At the HSE level, intermetallic Pt$_{5}$In$_{2}$Ga [Pbam, no. 55] shows a theoretical electronic band gap of 0.00 eV.
According to GGA-PBEsol, the (010) surface of intermetallic Fe$_{4}$Pd$_{3}$Ni [C2/m, no. 12] (4.1 Å thin film) has a theoretical electronic band gap of 0.00 eV.
At the HSE level, the (001) surface of intermetallic TaRh [P4/nmm, no. 129] (6.0 Å thin film) shows a theoretical electronic band gap of 0.00 eV. When bulk TaRh (phase not stated) is measured, the band gap is 0 eV (a metal, no gap).
At the r²SCAN level, the (10$\bar{1}$0) surface of intermetallic Ru$_{2}$RhAl$_{3}$ [P$\bar{3}$m1, no. 164] (10.9 Å thin film) shows a theoretical electronic band gap of 0.00 eV.
At the HSE level, zirconium palladium silicide (ZrPdSi) [P$\bar{6}$2m, no. 189] shows a theoretical electronic band gap of 0.00 eV.
At the HISS level, vanadium manganese telluride (VMn$_{3}$Te$_{8}$) [R$\bar{3}$m, no. 166] shows a theoretical electronic band gap of 0.00 eV.
At the HSE level, the (110) surface of magnesium zinc oxide (Mg$_{5}$ZnO$_{6}$) [P$\bar{4}$m2, no. 115] (7.9 Å thin film) shows a theoretical electronic band gap of 3.40 eV.
At the HSE level, intermetallic Mn$_{2}$CoAl [P4mm, no. 99] shows a theoretical electronic band gap of 0.00 eV.
At the mBEEF level, CaOBr [C2/m, no. 12] shows a theoretical electronic band gap of 3.92 eV.
At the GGA-PBEsol level, strontium hafnium iron oxide (Sr$_{3}$HfFe$_{2}$O$_{9}$) [P$\bar{3}$m1, no. 164] shows a theoretical electronic band gap of 0.00 eV.
According to HISS+SOC, the (010) surface of gallium niobium oxide (GaNbO$_{4}$) [P2/c, no. 13] (16.7 Å thin film) has a theoretical electronic band gap of 5.35 eV.
According to HSE, the (010) surface of CsBF4 [Pnma] (8.7 Å film) has a theoretical electronic band gap of 8.89 eV.
At the LDA level, intermetallic Ti$_{2}$Co$_{3}$NiAl$_{10}$ [Amm2, no. 38] shows a theoretical electronic band gap of 0.00 eV.
At the HISS level, a (101) film of intermetallic Pt$_{4}$Ag (approximately 10 Å thick, {531} in cubic notation, with nickel replacing the outermost platinum) shows a theoretical electronic band gap of 0.00 eV.
According to DD-PBE0, yttrium scandium oxide (Y$_{4}$Sc$_{2}$O$_{9}$) [P2$_{1}$/c, no. 14] has a theoretical electronic band gap of 5.83 eV.
According to HSE, the (100) surface of SrAgTeF [P4/nmm, no. 129] (6.4 Å thin film) has a theoretical electronic band gap of 1.16 eV.
According to GGA-PBEsol, the (010) surface of SrW2O6 [C2/m] (17.6 Å film) has a theoretical electronic band gap of 1.32 eV.
At the TASK level, intermetallic Hf$_{2}$CrIn [P4/mmm, no. 123] shows a theoretical electronic band gap of 0.00 eV.
At the r²SCAN level, Ni$_{2}$AuAg$_{3}$Pd$_{6}$In$_{3}$ [Cm, no. 8] shows a theoretical electronic band gap of 0.00 eV.
According to LDA, the (001) surface of LiCaAs [Pnma] (11.8 Å film) has a theoretical electronic band gap of 0.75 eV.
According to evGW0@PBEsol, Cs$_{3}$Al$_{2}$GaBi$_{3}$H$_{3}$ [R3, no. 146] has a theoretical electronic band gap of 0.85 eV.
According to r²SCAN, the (101) surface of MgIn2Se4 [I-42m] (15.5 Å film) has a theoretical electronic band gap of 1.39 eV.
According to r²SCAN+D3(BJ), Sc$_{4}$AgAuHgAl [C2/m, no. 12] has a theoretical electronic band gap of 0.00 eV.
According to HSE, the (11$\bar{2}$0) surface of barium vanadium fluoride (BaV$_{2}$F$_{6}$) [P$\bar{3}$1m, no. 162] (8.3 Å thin film) (remark: not the ground state) has a theoretical electronic band gap of 2.65 eV.
According to HSE, the (010) surface of InGa$_{4}$As$_{4}$Sb [Imm2, no. 44] (8.3 Å thin film) has a theoretical electronic band gap of 1.32 eV.
According to HSE, the (001) surface of strontium platinum germanide (SrPtGe) [P2$_{1}$3, no. 198] (9.9 Å thin film) has a theoretical electronic band gap of 0.00 eV.
According to HISS, the (11$\bar{2}$0) surface of neodymium aluminum hydride (NdAlH$_{6}$) [R$\bar{3}$m, no. 166] (6.3 Å thin film) has a theoretical electronic band gap of 3.73 eV.
At the evGW0@PBEsol level, the (010) surface of cadmium zinc sulfide (CdZnS$_{2}$) [Pmc2$_{1}$, no. 26] (6.9 Å thin film) shows a theoretical electronic band gap of 3.94 eV.
According to DD-RSH-CAM, BaCdS$_{2}$O$_{8}$ [P$\bar{1}$, no. 2] has a theoretical electronic band gap of 9.00 eV.
According to HSE, Ag$_{2}$AlBSe$_{4}$ [I$\bar{4}$, no. 82] has a theoretical electronic band gap of 2.44 eV.
At the HSE level, the (100) surface of intermetallic Ta$_{5}$Mo [C2/m, no. 12] (4.9 Å thin film) shows a theoretical electronic band gap of 0.00 eV.
According to BEEF-vdW, Cu3AsTe4 [Pmn21] has a theoretical electronic band gap of 0.00 eV.